DFT results

Crystal, Symmetry, System, Theory, Remark, Conduction band minimum below the vacuum level [eV]
La1 P3 Sr3(110) surface, P213, "top layer P, then Sr2P, from the bulk band edges", r2SCAN+rVV10, -, 2.22
Ba3Ti4O9, C2, "(001) surface, ending in Ti over 3 O, from the bulk band edges", r2SCAN+U, -, 2.30
B2 Mn4 O25 S6(10-10) surface, P-3, "top layer 2 O, then O, from the bulk band edges", r2SCAN+U, -, 3.33
TlTaS3, Pnma, "(101) surface, ending in S over Tl, from the bulk band edges", r2SCAN, -, 5.04
rock-salt MgSe, Fm-3m, "(311) surface, ending in half a plane of Mg over Se, from the bulk band edges", r2SCAN, -, 2.67
Ca2 O7 Ru2(101) surface, Ima2, "top layer half a layer of O, then O and 2 O, from the bulk band edges", r2SCAN, -, 5.07
Cl1 O8 Si2 Y3(010) surface, Pnma, "top layer O, then YO, from the bulk band edges", r2SCAN, -, 2.51
F6 Mg1 Mn1 Zn1(10-11) surface, P-31c, "top layer F, then F and Zn, from the bulk band edges", r2SCAN+U, -, 2.60
BaMnF4, Cmc21, "(100) surface, ending in half a plane of BaMnF4 over BaMnF4, from the bulk band edges", r2SCAN+U, -, 0.56
O13 P4 Y2(100) surface, C2221, "top layer half a layer of O, then 2 O (out of PO2), half a layer of Y2P2O4, P (out of PO2), half a layer of O and O, from the bulk band edges", r2SCAN, -, 2.13
trirutile LiNbWO6(100) surface, -, "top layer 3 O, then LiNbW, from the bulk band edges", HSE06, -, 4.61
ZrSe3 (zirconium triselenide), P21/m, "(10-1) surface, top layer half a layer of Se, then Zr, half a layer of Se and Se, from the bulk band edges", HSE06, -, 4.42
perovskite LaTmO3(010) surface, -, "top layer half a layer of LaO, then O, from the bulk band edges", r2SCAN, 4f levels left out, -0.90
Ba1 Ca1 F6 Mg1(10-10) surface, P-31c, "top layer Mg (out of CaMg), then 2 F, 2 F, Ca (out of CaMg) and 2 F, from the bulk band edges", HSE06, -, 0.95
CrVMoO7, P-1, "(011) surface, ending in O over O, V and O, from the bulk band edges", r2SCAN+U, -, 5.85
beta-BaCu2S2(103) surface, -, "top layer Cu, then S, from the bulk band edges", HSE06, -, 2.99